* tetragonal PbSbO<sub>2</sub>I in I4mm: optB86b-vdW density 7.58 g/cm³
* tetragonal LiAl<sub>2</sub> in I4<sub>1</sub>/amd: r2SCAN meta-GGA density 2.10 g/cm³, energy above competing phases 37 meV/atom, cohesive energy 3.01 eV/atom, states at Fermi level 0.30 per eV per atom